Computed values

Calculations on defect chalcopyrite Ga₂HgSe₄ with at 0 K, r²SCAN yield a maximum rij^S of 6.75 pm/V, a largest clamped electro-optic figure of merit n³r/ε with ε along the field of 11.04 pm/V and a maximum clamped electro-optic figure of merit n³r of 138.9 pm/V. Calculations on SnCdP₂ chalcopyrite with at 0 K, r²SCAN+rVV10 yield a maximum rij^S of 4.67 pm/V, a maximum clamped electro-optic figure of merit n³r of 160.6 pm/V and a largest clamped electro-optic figure of merit n³r/ε with ε along the field of 12.12 pm/V. Calculations on Al₂BeSiN₄ (I4̄2m) with at 0 K, r²SCAN+rVV10 yield a maximum rij^S of 0.78 pm/V, a highest clamped EO figure of merit n³r of 6.9 pm/V and a best-direction ratio of clamped n³r to the dielectric constant along the field of 0.80 pm/V. With at 0 K, the Pockels tensor, we obtain for LaAgZnAs2 (P2/m) a maximum rij^S of 0.00 pm/V, a highest clamped EO figure of merit n³r of 0.00 pm/V and a best-direction ratio of clamped n³r to the dielectric constant along the field of 0.00 pm/V. Calculations on AlAs with at 0 K, r²SCAN+rVV10 yield a maximum rij^S of 1.08 pm/V, a highest clamped EO figure of merit n³r of 25.4 pm/V and a best-direction ratio of clamped n³r to the dielectric constant along the field of 2.50 pm/V. With at 0 K, r²SCAN, we obtain for CaPr2BeO5 (Pna21) a maximum rij^S of 1.51 pm/V, a largest clamped electro-optic figure of merit n³r/ε with ε along the field of 0.68 pm/V and a maximum clamped electro-optic figure of merit n³r of 13.85 pm/V. Calculations on ZnCdS₂ (P4̄m2) with at 0 K, r²SCAN yield a maximum rij^S of 2.99 pm/V, a best-direction ratio of clamped n³r to the dielectric constant along the field of 4.28 pm/V and a highest clamped EO figure of merit n³r of 38.5 pm/V. With at 0 K, r²SCAN, we obtain for AlAgSeS (I2₁2₁2₁) a maximum rij^S of 2.14 pm/V, a largest clamped electro-optic figure of merit n³r/ε with ε along the field of 3.58 pm/V and a maximum clamped electro-optic figure of merit n³r of 29.1 pm/V. Calculations on DyRb₂P₅O₁₅ (Cc) with at 0 K, r²SCAN yield a maximum rij^S of 0.97 pm/V, a largest clamped electro-optic figure of merit n³r/ε with ε along the field of 0.57 pm/V and a maximum clamped electro-optic figure of merit n³r of 4.0 pm/V. With at 0 K, r²SCAN, we obtain for NdCs₂P₅O₁₅ (Cc) a maximum rij^S of 1.12 pm/V, a largest clamped electro-optic figure of merit n³r/ε with ε along the field of 0.71 pm/V and a maximum clamped electro-optic figure of merit n³r of 4.77 pm/V. With at 0 K, r²SCAN+rVV10, we obtain for Cd4TeS3 (P-43m) a maximum rij^S of 3.42 pm/V, a maximum clamped electro-optic figure of merit n³r of 51.7 pm/V and a largest clamped electro-optic figure of merit n³r/ε with ε along the field of 5.37 pm/V. With at 0 K, the Pockels tensor, we obtain for Sn₂BaO₃ (C2/c) a maximum rij^S of 0.00 pm/V, a best-direction ratio of clamped n³r to the dielectric constant along the field of 0.00 pm/V and a highest clamped EO figure of merit n³r of 0.00 pm/V.